Relaxed structures from a DFT study of these cases:
- a 2-atom Sb cluster on Ag(111)
- a single Sb adatom on Ag(111)
- a 3-atom Sb cluster on Ag(111)
- a 4-atom Sb cluster on Ag(111)
- a 5-atom Sb cluster on Ag(111)
- a 6-atom Sb cluster on Ag(111)

They can include metastable forms and reference structures, such as a clean host or a free molecule. Learned potentials proposed many of the starting structures, and made any amorphous part.

A slab (Ag64Sb4), relaxed in r2SCAN+rVV10 with the first 32 atoms held:
68
Lattice="11.5315 0 0 5.7657 9.9866 0 0 0 25.6" pbc="T T F"
Ag 1.441 0.832 2
Ag 4.324 0.832 2
Ag 7.207 0.832 2
Ag 10.09 0.832 2
Ag 2.883 3.329 2
Ag 5.766 3.329 2
Ag 8.649 3.329 2
Ag 11.532 3.329 2
Ag 4.324 5.826 2
Ag 7.207 5.826 2
Ag 10.09 5.826 2
Ag 12.973 5.826 2
Ag 5.766 8.322 2
Ag 8.649 8.322 2
Ag 11.532 8.322 2
Ag 14.414 8.322 2
Ag 2.883 1.664 4.354
Ag 5.766 1.664 4.354
Ag 8.649 1.664 4.354
Ag 11.532 1.664 4.354
Ag 4.324 4.161 4.354
Ag 7.207 4.161 4.354
Ag 10.09 4.161 4.354
Ag 12.973 4.161 4.354
Ag 5.766 6.658 4.354
Ag 8.649 6.658 4.354
Ag 11.532 6.658 4.354
Ag 14.414 6.658 4.354
Ag 7.207 9.154 4.354
Ag 10.09 9.154 4.354
Ag 12.973 9.154 4.354
Ag 15.856 9.154 4.354
Ag 2.881 0.005 6.682
Ag 5.769 -0.001 6.663
Ag 8.658 0.005 6.681
Ag 11.535 0.011 6.697
Ag 4.327 2.498 6.675
Ag 7.211 2.498 6.675
Ag 10.101 2.494 6.697
Ag 12.969 2.494 6.698
Ag 2.885 4.995 6.675
Ag 5.769 4.995 6.677
Ag 8.653 4.995 6.675
Ag 11.535 4.989 6.682
Ag 4.328 7.492 6.675
Ag 7.211 7.492 6.675
Ag 10.096 7.493 6.664
Ag 12.974 7.493 6.664
Ag 1.5 0.803 9.029
Ag 4.353 0.831 9.009
Ag 7.187 0.831 9.007
Ag 10.041 0.804 9.026
Ag 5.771 3.336 9.02
Ag 2.922 3.351 9.006
Ag 8.619 3.351 9.004
Ag 11.535 3.394 9.029
Ag 4.333 5.826 9.021
Ag 7.208 5.826 9.021
Ag 10.085 5.851 9.009
Ag 12.987 5.851 9.01
Ag 5.77 8.285 9.005
Ag 8.669 8.305 9.009
Ag 11.536 8.325 9.01
Ag 14.403 8.305 9.008
Sb 1.465 2.51 11.518
Sb 10.072 2.509 11.525
Sb 5.767 9.965 11.525
Sb 11.542 1.671 13.897

A slab (Ag64Sb4), relaxed in RPBE with the first 32 atoms held:
68
Lattice="11.9102 0 0 5.9551 10.3145 0 0 0 26.4407" pbc="T T F"
Ag 1.488 0.859 2.066
Ag 4.466 0.859 2.066
Ag 7.444 0.859 2.066
Ag 10.421 0.859 2.066
Ag 2.978 3.438 2.066
Ag 5.955 3.438 2.066
Ag 8.933 3.438 2.066
Ag 11.911 3.438 2.066
Ag 4.466 6.017 2.066
Ag 7.444 6.017 2.066
Ag 10.421 6.017 2.066
Ag 13.399 6.017 2.066
Ag 5.955 8.595 2.066
Ag 8.933 8.595 2.066
Ag 11.911 8.595 2.066
Ag 14.887 8.595 2.066
Ag 2.978 1.719 4.497
Ag 5.955 1.719 4.497
Ag 8.933 1.719 4.497
Ag 11.911 1.719 4.497
Ag 4.466 4.298 4.497
Ag 7.444 4.298 4.497
Ag 10.421 4.298 4.497
Ag 13.399 4.298 4.497
Ag 5.955 6.877 4.497
Ag 8.933 6.877 4.497
Ag 11.911 6.877 4.497
Ag 14.887 6.877 4.497
Ag 7.444 9.455 4.497
Ag 10.421 9.455 4.497
Ag 13.399 9.455 4.497
Ag 16.377 9.455 4.497
Ag 2.981 0.004 6.873
Ag 1.488 2.578 6.868
Ag 4.471 2.554 6.894
Ag 7.453 2.589 6.897
Ag 10.404 2.594 6.899
Ag 5.964 5.162 6.892
Ag 8.931 5.169 6.894
Ag 11.915 5.158 6.873
Ag 14.869 5.173 6.894
Ag 4.48 7.738 6.897
Ag 7.454 7.728 6.895
Ag 10.418 7.734 6.886
Ag 13.381 7.739 6.909
Ag 5.96 10.291 6.899
Ag 11.904 10.297 6.909
Ag 14.884 10.312 6.88
Ag 10.456 5.966 9.237
Ag 8.906 8.651 9.237
Ag 1.473 0.899 9.276
Ag 7.466 0.87 9.279
Ag 10.419 0.858 9.282
Ag 2.983 3.441 9.279
Ag 5.938 3.429 9.283
Ag 11.936 3.405 9.277
Ag 4.45 6.006 9.283
Ag 7.409 5.996 9.346
Ag 14.908 8.609 9.28
Ag 4.484 0.874 9.377
Ag 8.919 3.432 9.372
Ag 13.421 6.024 9.377
Ag 5.943 8.586 9.372
Ag 11.946 8.616 9.358
Sb 9.118 5.278 11.733
Sb 11.708 6.771 11.735
Sb 7.644 7.833 11.733
Sb 10.231 9.328 11.735

A slab (Ag64Sb4), relaxed in PBEsol with the first 32 atoms held:
68
Lattice="11.467 0 0 5.7335 9.9307 0 0 0 25.4569" pbc="T T F"
Ag 1.433 0.827 1.989
Ag 4.3 0.827 1.989
Ag 7.167 0.827 1.989
Ag 10.034 0.827 1.989
Ag 2.867 3.31 1.989
Ag 5.734 3.31 1.989
Ag 8.601 3.31 1.989
Ag 11.467 3.31 1.989
Ag 4.3 5.793 1.989
Ag 7.167 5.793 1.989
Ag 10.034 5.793 1.989
Ag 12.901 5.793 1.989
Ag 5.734 8.275 1.989
Ag 8.601 8.275 1.989
Ag 11.467 8.275 1.989
Ag 14.333 8.275 1.989
Ag 2.867 1.655 4.33
Ag 5.734 1.655 4.33
Ag 8.601 1.655 4.33
Ag 11.467 1.655 4.33
Ag 4.3 4.138 4.33
Ag 7.167 4.138 4.33
Ag 10.034 4.138 4.33
Ag 12.901 4.138 4.33
Ag 5.734 6.621 4.33
Ag 8.601 6.621 4.33
Ag 11.467 6.621 4.33
Ag 14.333 6.621 4.33
Ag 7.167 9.103 4.33
Ag 10.034 9.103 4.33
Ag 12.9 9.103 4.33
Ag 15.767 9.103 4.33
Ag 2.869 0.009 6.623
Ag 4.304 2.467 6.643
Ag 7.171 2.489 6.648
Ag 10.02 2.493 6.649
Ag 12.897 2.481 6.633
Ag 5.734 4.965 6.638
Ag 8.594 4.971 6.64
Ag 11.476 4.962 6.623
Ag 14.322 4.976 6.643
Ag 4.308 7.448 6.648
Ag 7.169 7.44 6.64
Ag 10.034 7.448 6.625
Ag 5.736 9.913 6.649
Ag 14.327 9.927 6.64
Ag 12.889 7.447 6.654
Ag 11.461 9.921 6.654
Ag 10.032 0.826 8.947
Ag 2.87 3.312 8.942
Ag 10.058 5.758 8.891
Ag 8.582 8.315 8.891
Ag 7.182 0.834 8.952
Ag 1.422 0.854 8.954
Ag 4.312 0.856 9.017
Ag 5.722 3.305 8.952
Ag 8.59 3.288 9.015
Ag 11.484 3.288 8.954
Ag 4.29 5.785 8.953
Ag 7.127 5.77 8.991
Ag 12.932 5.788 9.018
Ag 5.71 8.277 9.015
Ag 11.507 8.298 9
Ag 14.347 8.285 8.953
Sb 8.758 5.024 11.285
Sb 11.333 6.507 11.286
Sb 7.299 7.551 11.286
Sb 9.87 9.039 11.286

A slab (Ag64Sb4), relaxed in RPBE with the first 32 atoms held:
68
Lattice="11.9102 0 0 5.9551 10.3145 0 0 0 26.4407" pbc="T T F"
Ag 1.488 0.859 2.066
Ag 4.466 0.859 2.066
Ag 7.444 0.859 2.066
Ag 10.421 0.859 2.066
Ag 2.978 3.438 2.066
Ag 5.955 3.438 2.066
Ag 8.933 3.438 2.066
Ag 11.911 3.438 2.066
Ag 4.466 6.017 2.066
Ag 7.444 6.017 2.066
Ag 10.421 6.017 2.066
Ag 13.399 6.017 2.066
Ag 5.955 8.595 2.066
Ag 8.933 8.595 2.066
Ag 11.911 8.595 2.066
Ag 14.887 8.595 2.066
Ag 2.978 1.719 4.497
Ag 5.955 1.719 4.497
Ag 8.933 1.719 4.497
Ag 11.911 1.719 4.497
Ag 4.466 4.298 4.497
Ag 7.444 4.298 4.497
Ag 10.421 4.298 4.497
Ag 13.399 4.298 4.497
Ag 5.955 6.877 4.497
Ag 8.933 6.877 4.497
Ag 11.911 6.877 4.497
Ag 14.887 6.877 4.497
Ag 7.444 9.455 4.497
Ag 10.421 9.455 4.497
Ag 13.399 9.455 4.497
Ag 16.377 9.455 4.497
Ag 2.963 0.007 6.894
Ag 8.945 0.007 6.894
Ag 11.909 0.012 6.918
Ag 4.463 2.58 6.882
Ag 7.445 2.58 6.882
Ag 10.431 2.571 6.918
Ag 13.387 2.571 6.918
Ag 11.909 5.141 6.894
Ag 2.977 5.153 6.882
Ag 5.954 5.156 6.882
Ag 8.931 5.153 6.882
Ag 4.468 7.736 6.882
Ag 7.44 7.736 6.883
Ag 10.422 7.736 6.868
Ag 13.396 7.736 6.868
Ag 11.909 10.312 6.868
Ag 1.536 0.83 9.346
Ag 10.371 0.83 9.346
Ag 4.489 0.856 9.28
Ag 7.418 0.856 9.28
Ag 5.954 3.442 9.298
Ag 8.908 3.45 9.299
Ag 2.998 3.45 9.299
Ag 11.909 3.494 9.346
Ag 4.469 6.014 9.298
Ag 7.438 6.013 9.298
Ag 10.41 6.037 9.28
Ag 13.407 6.037 9.28
Ag 5.953 8.569 9.299
Ag 8.945 8.575 9.28
Ag 11.909 8.594 9.286
Ag 14.872 8.575 9.28
Sb 10.461 2.558 12.047
Sb 13.369 2.558 12.043
Sb 11.915 0.04 12.05
Sb 11.918 1.724 14.474

A slab (Ag64Sb4), relaxed in PBEsol with the first 32 atoms held:
68
Lattice="11.467 0 0 5.7335 9.9307 0 0 0 25.4569" pbc="T T F"
Ag 1.433 0.827 1.989
Ag 4.3 0.827 1.989
Ag 7.167 0.827 1.989
Ag 10.034 0.827 1.989
Ag 2.867 3.31 1.989
Ag 5.734 3.31 1.989
Ag 8.601 3.31 1.989
Ag 11.467 3.31 1.989
Ag 4.3 5.793 1.989
Ag 7.167 5.793 1.989
Ag 10.034 5.793 1.989
Ag 12.901 5.793 1.989
Ag 5.734 8.275 1.989
Ag 8.601 8.275 1.989
Ag 11.467 8.275 1.989
Ag 14.333 8.275 1.989
Ag 2.867 1.655 4.33
Ag 5.734 1.655 4.33
Ag 8.601 1.655 4.33
Ag 11.467 1.655 4.33
Ag 4.3 4.138 4.33
Ag 7.167 4.138 4.33
Ag 10.034 4.138 4.33
Ag 12.901 4.138 4.33
Ag 5.734 6.621 4.33
Ag 8.601 6.621 4.33
Ag 11.467 6.621 4.33
Ag 14.333 6.621 4.33
Ag 7.167 9.103 4.33
Ag 10.034 9.103 4.33
Ag 12.9 9.103 4.33
Ag 15.767 9.103 4.33
Ag 2.859 0.004 6.64
Ag 8.607 0.004 6.641
Ag 4.298 2.482 6.633
Ag 7.169 2.482 6.633
Ag 2.866 4.963 6.633
Ag 5.733 4.965 6.633
Ag 8.601 4.963 6.633
Ag 11.467 4.957 6.64
Ag 4.301 7.449 6.633
Ag 7.166 7.449 6.633
Ag 10.035 7.448 6.621
Ag 12.899 7.449 6.622
Ag 11.467 9.929 6.621
Ag 11.467 0.009 6.659
Ag 10.042 2.478 6.659
Ag 12.892 2.478 6.659
Ag 4.325 0.824 8.943
Ag 7.142 0.824 8.944
Ag 10.023 5.816 8.944
Ag 12.91 5.816 8.944
Ag 8.615 8.255 8.944
Ag 11.467 8.275 8.942
Ag 14.319 8.255 8.944
Ag 1.488 0.796 8.984
Ag 9.979 0.796 8.984
Ag 2.904 3.332 8.95
Ag 5.733 3.315 8.954
Ag 8.563 3.331 8.952
Ag 11.467 3.373 8.984
Ag 4.304 5.79 8.954
Ag 7.162 5.79 8.954
Ag 5.733 8.232 8.952
Sb 1.476 2.508 11.382
Sb 9.996 2.508 11.383
Sb 5.736 9.887 11.382
Sb 11.471 1.657 13.755

A slab (Ag64Sb5), relaxed in r2SCAN+rVV10 with the first 32 atoms held:
69
Lattice="11.5315 0 0 5.7657 9.9866 0 0 0 25.6" pbc="T T F"
Ag 1.441 0.832 2
Ag 4.324 0.832 2
Ag 7.207 0.832 2
Ag 10.09 0.832 2
Ag 2.883 3.329 2
Ag 5.766 3.329 2
Ag 8.649 3.329 2
Ag 11.532 3.329 2
Ag 4.324 5.826 2
Ag 7.207 5.826 2
Ag 10.09 5.826 2
Ag 12.973 5.826 2
Ag 5.766 8.322 2
Ag 8.649 8.322 2
Ag 11.532 8.322 2
Ag 14.414 8.322 2
Ag 2.883 1.664 4.354
Ag 5.766 1.664 4.354
Ag 8.649 1.664 4.354
Ag 11.532 1.664 4.354
Ag 4.324 4.161 4.354
Ag 7.207 4.161 4.354
Ag 10.09 4.161 4.354
Ag 12.973 4.161 4.354
Ag 5.766 6.658 4.354
Ag 8.649 6.658 4.354
Ag 11.532 6.658 4.354
Ag 14.414 6.658 4.354
Ag 7.207 9.154 4.354
Ag 10.09 9.154 4.354
Ag 12.973 9.154 4.354
Ag 15.856 9.154 4.354
Ag 2.876 0.004 6.675
Ag 8.652 0.004 6.675
Ag 11.53 0.007 6.689
Ag 1.441 2.497 6.678
Ag 4.315 2.508 6.676
Ag 7.213 2.508 6.676
Ag 10.087 2.497 6.677
Ag 2.881 4.99 6.678
Ag 5.764 5.006 6.72
Ag 8.647 4.99 6.677
Ag 11.53 4.967 6.675
Ag 4.316 7.47 6.691
Ag 7.212 7.47 6.69
Ag 10.096 7.492 6.659
Ag 12.964 7.492 6.659
Ag 11.53 9.983 6.675
Ag 10.087 5.858 8.946
Ag 12.968 5.858 8.946
Ag 1.461 0.786 9.038
Ag 4.331 0.843 9.002
Ag 7.194 0.843 9.001
Ag 10.063 0.786 9.037
Ag 2.895 3.324 9.034
Ag 5.763 3.323 9.013
Ag 8.63 3.323 9.033
Ag 11.527 3.285 9.013
Ag 5.763 8.29 9.004
Ag 8.634 8.329 8.992
Ag 14.423 8.329 8.992
Ag 11.528 8.38 9.041
Ag 4.313 5.812 9.098
Ag 7.213 5.812 9.096
Sb 11.529 6.691 11.345
Sb 10.085 2.349 11.423
Sb 1.441 2.353 11.421
Sb 9.101 5.054 11.449
Sb 13.959 5.059 11.446

A slab (Ag64Sb5), relaxed in r2SCAN+rVV10 with the first 32 atoms held:
69
Lattice="11.5315 0 0 5.7657 9.9866 0 0 0 25.6" pbc="T T F"
Ag 1.441 0.832 2
Ag 4.324 0.832 2
Ag 7.207 0.832 2
Ag 10.09 0.832 2
Ag 2.883 3.329 2
Ag 5.766 3.329 2
Ag 8.649 3.329 2
Ag 11.532 3.329 2
Ag 4.324 5.826 2
Ag 7.207 5.826 2
Ag 10.09 5.826 2
Ag 12.973 5.826 2
Ag 5.766 8.322 2
Ag 8.649 8.322 2
Ag 11.532 8.322 2
Ag 14.414 8.322 2
Ag 2.883 1.664 4.354
Ag 5.766 1.664 4.354
Ag 8.649 1.664 4.354
Ag 11.532 1.664 4.354
Ag 4.324 4.161 4.354
Ag 7.207 4.161 4.354
Ag 10.09 4.161 4.354
Ag 12.973 4.161 4.354
Ag 5.766 6.658 4.354
Ag 8.649 6.658 4.354
Ag 11.532 6.658 4.354
Ag 14.414 6.658 4.354
Ag 7.207 9.154 4.354
Ag 10.09 9.154 4.354
Ag 12.973 9.154 4.354
Ag 15.856 9.154 4.354
Ag 5.774 0.005 6.684
Ag 11.526 0.011 6.662
Ag 1.452 2.506 6.682
Ag 4.339 2.513 6.685
Ag 7.204 2.516 6.698
Ag 10.068 2.484 6.713
Ag 2.882 4.993 6.679
Ag 5.758 5.007 6.684
Ag 8.656 4.983 6.662
Ag 11.545 4.997 6.682
Ag 4.333 7.476 6.684
Ag 7.217 7.495 6.659
Ag 10.089 7.492 6.687
Ag 12.995 7.494 6.686
Ag 8.649 9.985 6.687
Ag 14.429 9.974 6.698
Ag 7.247 5.848 8.947
Ag 5.805 8.345 8.947
Ag 4.347 0.834 9.01
Ag 7.213 0.835 9.011
Ag 1.445 0.851 8.997
Ag 2.859 3.287 9.044
Ag 5.78 3.316 9.049
Ag 11.515 3.319 9.007
Ag 4.3 5.811 9.026
Ag 10.108 5.818 8.997
Ag 12.925 5.825 9.044
Ag 11.544 8.341 9.01
Ag 14.41 8.34 9.049
Ag 10.092 0.829 9.099
Ag 8.647 3.332 9.099
Ag 8.703 8.353 9.05
Sb 4.202 4.09 11.431
Sb 7.039 4.591 11.449
Sb 14.292 6.586 11.431
Sb 7.243 7.51 11.352
Sb 16.144 8.793 11.449

A slab (Ag64Sb5), relaxed in r2SCAN+rVV10 with the first 32 atoms held:
69
Lattice="11.5315 0 0 5.7657 9.9866 0 0 0 25.6" pbc="T T F"
Ag 1.441 0.832 2
Ag 4.324 0.832 2
Ag 7.207 0.832 2
Ag 10.09 0.832 2
Ag 2.883 3.329 2
Ag 5.766 3.329 2
Ag 8.649 3.329 2
Ag 11.532 3.329 2
Ag 4.324 5.826 2
Ag 7.207 5.826 2
Ag 10.09 5.826 2
Ag 12.973 5.826 2
Ag 5.766 8.322 2
Ag 8.649 8.322 2
Ag 11.532 8.322 2
Ag 14.414 8.322 2
Ag 2.883 1.664 4.354
Ag 5.766 1.664 4.354
Ag 8.649 1.664 4.354
Ag 11.532 1.664 4.354
Ag 4.324 4.161 4.354
Ag 7.207 4.161 4.354
Ag 10.09 4.161 4.354
Ag 12.973 4.161 4.354
Ag 5.766 6.658 4.354
Ag 8.649 6.658 4.354
Ag 11.532 6.658 4.354
Ag 14.414 6.658 4.354
Ag 7.207 9.154 4.354
Ag 10.09 9.154 4.354
Ag 12.973 9.154 4.354
Ag 15.856 9.154 4.354
Ag 2.896 0.019 6.669
Ag 5.774 0.009 6.681
Ag 8.635 0.013 6.7
Ag 11.509 0.009 6.688
Ag 4.344 2.495 6.706
Ag 7.213 2.488 6.726
Ag 10.081 2.484 6.701
Ag 12.964 2.499 6.679
Ag 5.77 4.983 6.664
Ag 8.651 4.989 6.668
Ag 11.516 4.977 6.684
Ag 14.407 4.983 6.681
Ag 4.324 7.49 6.666
Ag 7.212 7.488 6.669
Ag 10.092 7.495 6.67
Ag 12.963 7.484 6.673
Ag 1.437 0.825 8.999
Ag 2.883 3.317 9.008
Ag 8.671 3.305 9.025
Ag 11.556 3.259 9.041
Ag 4.303 5.813 9
Ag 12.962 5.791 9.018
Ag 7.179 5.885 8.992
Ag 10.088 5.931 9.007
Ag 5.769 8.33 9.002
Ag 11.544 8.314 8.989
Ag 14.429 8.261 8.976
Ag 8.626 8.363 8.997
Ag 7.182 0.84 9.113
Ag 10.064 0.793 9.114
Ag 4.316 0.853 9.07
Ag 5.758 3.363 9.071
Sb 10.225 4.366 11.222
Sb 7.347 4.302 11.35
Sb 14.256 9.61 11.436
Sb 11.319 9.75 11.436
Sb 7.135 1.784 12.696

A slab (Ag64Sb5), relaxed in RPBE with the first 32 atoms held:
69
Lattice="11.9102 0 0 5.9551 10.3145 0 0 0 26.4407" pbc="T T F"
Ag 1.488 0.859 2.066
Ag 4.466 0.859 2.066
Ag 7.444 0.859 2.066
Ag 10.421 0.859 2.066
Ag 2.978 3.438 2.066
Ag 5.955 3.438 2.066
Ag 8.933 3.438 2.066
Ag 11.911 3.438 2.066
Ag 4.466 6.017 2.066
Ag 7.444 6.017 2.066
Ag 10.421 6.017 2.066
Ag 13.399 6.017 2.066
Ag 5.955 8.595 2.066
Ag 8.933 8.595 2.066
Ag 11.911 8.595 2.066
Ag 14.887 8.595 2.066
Ag 2.978 1.719 4.497
Ag 5.955 1.719 4.497
Ag 8.933 1.719 4.497
Ag 11.911 1.719 4.497
Ag 4.466 4.298 4.497
Ag 7.444 4.298 4.497
Ag 10.421 4.298 4.497
Ag 13.399 4.298 4.497
Ag 5.955 6.877 4.497
Ag 8.933 6.877 4.497
Ag 11.911 6.877 4.497
Ag 14.887 6.877 4.497
Ag 7.444 9.455 4.497
Ag 10.421 9.455 4.497
Ag 13.399 9.455 4.497
Ag 16.377 9.455 4.497
Ag 2.966 0.01 6.879
Ag 8.945 0.01 6.879
Ag 11.91 0.018 6.91
Ag 4.451 2.595 6.89
Ag 7.46 2.595 6.89
Ag 10.422 2.585 6.893
Ag 13.399 2.585 6.893
Ag 11.911 5.132 6.909
Ag 5.955 5.173 6.926
Ag 8.941 5.155 6.896
Ag 14.88 5.154 6.897
Ag 4.459 7.713 6.892
Ag 7.451 7.713 6.892
Ag 10.43 7.731 6.875
Ag 13.391 7.731 6.876
Ag 11.91 10.301 6.885
Ag 1.526 0.828 9.339
Ag 10.384 0.829 9.34
Ag 4.486 0.866 9.268
Ag 7.424 0.866 9.268
Ag 2.992 3.44 9.347
Ag 5.955 3.431 9.281
Ag 8.919 3.44 9.348
Ag 11.912 3.377 9.31
Ag 10.411 6.061 9.257
Ag 13.411 6.061 9.258
Ag 5.955 8.568 9.271
Ag 8.911 8.62 9.25
Ag 11.91 8.635 9.349
Ag 14.91 8.62 9.25
Ag 4.451 6 9.375
Ag 7.458 6 9.375
Sb 11.914 6.843 11.702
Sb 1.457 2.445 11.779
Sb 10.461 2.446 11.778
Sb 9.486 5.177 11.828
Sb 14.339 5.176 11.831

A slab (Ag64Sb5), relaxed in PBEsol with the first 32 atoms held:
69
Lattice="11.467 0 0 5.7335 9.9307 0 0 0 25.4569" pbc="T T F"
Ag 1.433 0.827 1.989
Ag 4.3 0.827 1.989
Ag 7.167 0.827 1.989
Ag 10.034 0.827 1.989
Ag 2.867 3.31 1.989
Ag 5.734 3.31 1.989
Ag 8.601 3.31 1.989
Ag 11.467 3.31 1.989
Ag 4.3 5.793 1.989
Ag 7.167 5.793 1.989
Ag 10.034 5.793 1.989
Ag 12.901 5.793 1.989
Ag 5.734 8.275 1.989
Ag 8.601 8.275 1.989
Ag 11.467 8.275 1.989
Ag 14.333 8.275 1.989
Ag 2.867 1.655 4.33
Ag 5.734 1.655 4.33
Ag 8.601 1.655 4.33
Ag 11.467 1.655 4.33
Ag 4.3 4.138 4.33
Ag 7.167 4.138 4.33
Ag 10.034 4.138 4.33
Ag 12.901 4.138 4.33
Ag 5.734 6.621 4.33
Ag 8.601 6.621 4.33
Ag 11.467 6.621 4.33
Ag 14.333 6.621 4.33
Ag 7.167 9.103 4.33
Ag 10.034 9.103 4.33
Ag 12.9 9.103 4.33
Ag 15.767 9.103 4.33
Ag 2.861 0.004 6.641
Ag 8.606 0.004 6.641
Ag 1.434 2.484 6.646
Ag 4.293 2.494 6.639
Ag 7.174 2.494 6.64
Ag 10.033 2.484 6.646
Ag 11.467 4.941 6.637
Ag 2.869 4.962 6.641
Ag 8.598 4.962 6.641
Ag 10.042 7.453 6.622
Ag 12.892 7.453 6.622
Ag 11.467 9.929 6.641
Ag 11.467 0.006 6.651
Ag 5.733 4.979 6.682
Ag 4.293 7.429 6.654
Ag 7.174 7.429 6.654
Ag 4.305 0.84 8.948
Ag 7.161 0.84 8.948
Ag 10.034 5.828 8.895
Ag 12.899 5.827 8.895
Ag 5.734 8.245 8.947
Ag 8.591 8.281 8.942
Ag 14.342 8.281 8.942
Ag 1.451 0.781 8.99
Ag 10.016 0.78 8.99
Ag 2.885 3.303 8.99
Ag 5.733 3.307 8.96
Ag 8.582 3.303 8.99
Ag 11.467 3.279 8.984
Ag 4.292 5.783 9.049
Ag 7.175 5.782 9.049
Ag 11.467 8.339 8.994
Sb 1.446 2.333 11.334
Sb 10.025 2.333 11.334
Sb 9.019 5.031 11.35
Sb 13.919 5.031 11.349
Sb 11.468 6.655 11.251

A slab (Ag64Sb5), relaxed in RPBE with the first 32 atoms held:
69
Lattice="11.9102 0 0 5.9551 10.3145 0 0 0 26.4407" pbc="T T F"
Ag 1.488 0.859 2.066
Ag 4.466 0.859 2.066
Ag 7.444 0.859 2.066
Ag 10.421 0.859 2.066
Ag 2.978 3.438 2.066
Ag 5.955 3.438 2.066
Ag 8.933 3.438 2.066
Ag 11.911 3.438 2.066
Ag 4.466 6.017 2.066
Ag 7.444 6.017 2.066
Ag 10.421 6.017 2.066
Ag 13.399 6.017 2.066
Ag 5.955 8.595 2.066
Ag 8.933 8.595 2.066
Ag 11.911 8.595 2.066
Ag 14.887 8.595 2.066
Ag 2.978 1.719 4.497
Ag 5.955 1.719 4.497
Ag 8.933 1.719 4.497
Ag 11.911 1.719 4.497
Ag 4.466 4.298 4.497
Ag 7.444 4.298 4.497
Ag 10.421 4.298 4.497
Ag 13.399 4.298 4.497
Ag 5.955 6.877 4.497
Ag 8.933 6.877 4.497
Ag 11.911 6.877 4.497
Ag 14.887 6.877 4.497
Ag 7.444 9.455 4.497
Ag 10.421 9.455 4.497
Ag 13.399 9.455 4.497
Ag 16.377 9.455 4.497
Ag 2.998 0.021 6.878
Ag 5.964 0.007 6.888
Ag 8.917 0.017 6.912
Ag 11.883 0.012 6.896
Ag 4.495 2.578 6.918
Ag 7.452 2.568 6.943
Ag 10.408 2.567 6.913
Ag 13.387 2.585 6.886
Ag 5.963 5.144 6.875
Ag 11.892 5.14 6.893
Ag 14.879 5.147 6.881
Ag 8.94 5.152 6.885
Ag 7.448 7.724 6.874
Ag 10.429 7.73 6.894
Ag 13.388 7.739 6.892
Ag 16.37 7.742 6.873
Ag 1.489 0.85 9.266
Ag 2.98 3.429 9.274
Ag 8.957 3.405 9.316
Ag 11.935 3.361 9.324
Ag 4.442 6.011 9.264
Ag 13.396 5.991 9.282
Ag 7.412 6.07 9.282
Ag 10.432 6.12 9.335
Ag 14.911 8.545 9.275
Ag 5.963 8.602 9.267
Ag 8.908 8.629 9.26
Ag 11.912 8.589 9.289
Ag 10.386 0.817 9.417
Ag 4.468 0.888 9.36
Ag 7.414 0.853 9.4
Ag 5.961 3.482 9.372
Sb 10.544 4.453 11.544
Sb 7.641 4.43 11.704
Sb 14.65 9.979 11.808
Sb 11.719 10.181 11.793
Sb 7.381 1.889 13.105

A slab (Ag64Sb5), relaxed in PBEsol with the first 32 atoms held:
69
Lattice="11.467 0 0 5.7335 9.9307 0 0 0 25.4569" pbc="T T F"
Ag 1.433 0.827 1.989
Ag 4.3 0.827 1.989
Ag 7.167 0.827 1.989
Ag 10.034 0.827 1.989
Ag 2.867 3.31 1.989
Ag 5.734 3.31 1.989
Ag 8.601 3.31 1.989
Ag 11.467 3.31 1.989
Ag 4.3 5.793 1.989
Ag 7.167 5.793 1.989
Ag 10.034 5.793 1.989
Ag 12.901 5.793 1.989
Ag 5.734 8.275 1.989
Ag 8.601 8.275 1.989
Ag 11.467 8.275 1.989
Ag 14.333 8.275 1.989
Ag 2.867 1.655 4.33
Ag 5.734 1.655 4.33
Ag 8.601 1.655 4.33
Ag 11.467 1.655 4.33
Ag 4.3 4.138 4.33
Ag 7.167 4.138 4.33
Ag 10.034 4.138 4.33
Ag 12.901 4.138 4.33
Ag 5.734 6.621 4.33
Ag 8.601 6.621 4.33
Ag 11.467 6.621 4.33
Ag 14.333 6.621 4.33
Ag 7.167 9.103 4.33
Ag 10.034 9.103 4.33
Ag 12.9 9.103 4.33
Ag 15.767 9.103 4.33
Ag 2.879 0.015 6.628
Ag 5.739 0.001 6.64
Ag 11.444 0.01 6.647
Ag 1.432 2.481 6.632
Ag 5.737 4.954 6.626
Ag 8.605 4.963 6.631
Ag 11.451 4.951 6.642
Ag 14.325 4.957 6.642
Ag 7.168 7.449 6.629
Ag 10.036 7.447 6.64
Ag 12.892 7.443 6.637
Ag 15.766 7.447 6.629
Ag 8.588 0.013 6.661
Ag 4.322 2.482 6.662
Ag 7.169 2.476 6.681
Ag 10.021 2.47 6.656
Ag 1.432 0.817 8.937
Ag 2.869 3.304 8.946
Ag 4.28 5.782 8.942
Ag 7.134 5.858 8.928
Ag 14.346 8.216 8.933
Ag 5.731 8.29 8.944
Ag 8.585 8.309 8.939
Ag 7.134 0.831 9.037
Ag 4.281 0.853 8.997
Ag 11.506 3.243 8.956
Ag 5.722 3.345 9.031
Ag 8.614 3.288 8.97
Ag 12.887 5.759 8.964
Ag 10.036 5.875 8.978
Ag 11.477 8.254 8.951
Ag 10.014 0.807 9.065
Sb 10.197 4.241 11.141
Sb 7.329 4.369 11.265
Sb 14.203 9.641 11.328
Sb 11.267 9.781 11.317
Sb 7.105 1.865 12.601
